Calculated properties

We ran r2SCAN meta-GGA on a 2D form of ordered SnS1.5Te0.5 and found that its cell parameter a is 3.802 Å, its unit cell dimension b is 6.522 Å and its geometric thickness (center to center of the outermost atoms) is 3.293 Å. When SrCaIn2Al2Te8 (#89) is calculated with HSE06 hybrid DFT, the cell parameter a is 8.287 Å, the unit-cell edge length c is 7.029 Å, the crystallographic density D_x is 4.926 g cm⁻³, the average nearest-neighbour interatomic distance is 2.778 Å and the average distance from Te to its 2 nearest neighbors is 2.725 Å. We ran DFT (PBEsol) on Fe substituting for Ni in CoPtNi2 (P4/mmm) (12.5% Fe) and found that its cell parameter a is 3.613 Å, its unit-cell edge length c is 3.606 Å, its average bond length at the dopant site (12 nearest neighbors) is 2.556 Å and its relative change in mean atomic volume is 0.487 %. We ran r2SCAN meta-GGA on Sn substituting for Al (site 3 of 3) in Ag4Al3 (I4mm) (1 in 15) and found that its cell parameter a is 2.872 Å, its unit-cell edge length c is 28.69 Å, its average bond length at the dopant site (12 nearest neighbors) is 2.957 Å and its relative change in mean atomic volume is 1.673 %. When a sheet of Pt3TaTeSe7 is calculated with r2SCAN meta-GGA, the cell parameter a is 3.694 Å, the unit cell dimension b is 12.56 Å and the geometric thickness (center to center of the outermost atoms) is 3.460 Å. We ran r2SCAN meta-GGA on YScIn2N4 (#11) and found that its cell parameter a is 5.695 Å, its unit cell dimension b is 3.323 Å and its unit-cell edge length c is 10.98 Å. We ran r²SCAN+D3(BJ) on niobium incorporated on the sulfur sublattice (NbS) in sulfur trioxide (#14) (site fraction 1/8) and found that its cell parameter a is 6.065 Å, its unit cell dimension b is 4.253 Å, its unit-cell edge length c is 9.162 Å, its average bond length at the dopant site (2 nearest neighbors) is 1.774 Å and its relative change in mean atomic volume is 6.207 %. When lead incorporated on the hafnium sublattice (PbHf) in hafnium oxide (#29) (site fraction 1/8) is calculated with r2SCAN meta-GGA, the cell parameter a is 5.283 Å, the unit cell dimension b is 5.054 Å, the unit-cell edge length c is 5.093 Å, the average bond length at the dopant site (7 nearest neighbors) is 2.225 Å and the relative change in mean atomic volume is 1.834 %. We ran r2SCAN meta-GGA on Al6PAs4Sb (#6) and found that its cell parameter a is 7.012 Å, its unit cell dimension b is 4.050 Å and its unit-cell edge length c is 9.919 Å. We ran DFT (PBEsol) on FeCoPt (#44) and found that its cell parameter a is 2.632 Å, its unit cell dimension b is 3.568 Å, its unit-cell edge length c is 7.940 Å, its crystallographic density D_x is 13.80 g cm⁻³, its average nearest-neighbour interatomic distance is 2.551 Å and its shortest nearest-neighbor distance is 2.532 Å. When In5GaAl2As8 (Pm) is calculated with r2SCAN meta-GGA, the cell parameter a is 6.882 Å, the unit cell dimension b is 4.188 Å and the unit-cell edge length c is 14.56 Å. We ran r2SCAN meta-GGA on arsenic incorporated on the silicon sublattice (AsSi) (site 5 of 6) in Sn2Ge2Si3 (#1) (site fraction 1/12) and found that its cell parameter a is 4.167 Å, its unit cell dimension b is 7.134 Å, its unit-cell edge length c is 12.31 Å, its average bond length at the dopant site (4 nearest neighbors) is 2.567 Å and its relative change in mean atomic volume is 0.817 %.